Calculated properties

HISS predicts that oxygen vacancy near the a-Y<sub>2</sub>O<sub>3</sub>/a-SiO<sub>2</sub> interface (4.3 Å deep in the a-Y<sub>2</sub>O<sub>3</sub> layer measured from interface 1, bonded to 3 Y) (remark: one site in one model; shallow levels aren't counted; a lower structure may be missing) has a most stable defect charge state with the Fermi energy at the amorphous Y<sub>2</sub>O<sub>3</sub> valence-band edge of 2 e and a stable charge state at the CBM of amorphous Y<sub>2</sub>O<sub>3</sub> of 0.00 e.